Compound & Symmetry & Theory & Result \\
\hline
ScNi2Si2 & P4/nmm & r²SCAN & second-order elastic constant C11 249 GPa; second-order elastic constant C12 82.5 GPa; second-order elastic constant C13 141 GPa; second-order elastic constant C33 228 GPa; second-order elastic constant C44 79.6 GPa; second-order elastic constant C66 57.5 GPa \\
monoclinic CaCrGe₂O₆ & #14 & r²SCAN+U & hull distance 133 meV per atom; crystallographic density Dx 4.59 g/cc \\
triclinic C₁₀H₁₂O₃ & #2 & r²SCAN+rVV10 & avg. Bader vol. (C) 9.3 Å3; avg. Bader vol. (H) 6.2 Å3; avg. Bader vol. (O) 15.6 Å3 \\
Ruddlesden-Popper Sr₃Fe₂O₇ & - & r²SCAN+U & Vzz(Fe) -1.62 ×10²¹ V/m²; Fe quadrupolar asymmetry parameter ηQ 0.00 \\
monoclinic Rb₃Ce₂CdS₆ & #12 & r²SCAN+rVV10 & electronic density of states at the Fermi level N(EF) 0.89 per eV per atom \\
SrCo2Si & P63/mmc & r²SCAN & ε′(633 nm) 0.51; dielectric loss factor ε″ at 633 nm wavelength 12 \\
monoclinic La₃Y₂TaN₆ & #12 & r²SCAN & density of states at the Fermi level with spin-orbit coupling 0.23 per eV per atom; atomization energy per atom with SOC 6.28 eV/atom \\
triclinic Na₄MnNp₃N₈ & #2 & r²SCAN shifted to the HSE06 gap & long-wavelength refractive index 2.85; ion-clamped dielectric constant 8.11; double refraction at long wavelengths 1.139; birefringence at 589 nm 2.197; photon energy at which the direct absorption coefficient reaches 1 μm⁻¹ 1.54 eV; calculated optical absorption onset relative to Eg 0.01 eV \\
orthorhombic Sc₆Pd₅ & #65 & r²SCAN & interband part of Im ε(ω) at a photon energy of 0.5 eV 72; interband part of Im ε(ω) at a photon energy of 0.75 eV 47; interband part of Im ε(ω) at a photon energy of 1 eV 31; interband part of Im ε(ω) at a photon energy of 1.25 eV 22; interband part of Im ε(ω) at a photon energy of 1.5 eV 13; interband part of Im ε(ω) at a photon energy of 2 eV 7.2 \\
La2CoZnBi & P4/mmm & r²SCAN+rVV10 & B0 66 GPa \\
CCTO (calcium copper titanium oxide) & - & r²SCAN & avg. Bader vol. (Ca) 10.9 Å3; avg. Bader vol. (Cu) 9.5 Å3; avg. Bader vol. (Ti) 6.8 Å3; avg. Bader vol. (O) 11.3 Å3 \\
tetragonal Ag₅AlCl₈ & #119 & r²SCAN+rVV10 & E_form -0.91 eV/atom \\